{"compound": "[Cu(C2H6O2)(H2O)2]+ (solvent: water)", "system": "distorted T-shaped, singlet, ligand bound by 1 alcohol OH, protonated at alcohol O and coordinated alcohol O; ligand, in any protonation state: ethylene glycol", "method": "B3LYP-D4/C-PCM with no outer waters", "Cu–OH bond length to the ligand's alcohol group [Å]": 2.257, "r_min(Cu–O_water) [Å]": 1.956, "d_max(Cu–OH2) [Å]": 1.967}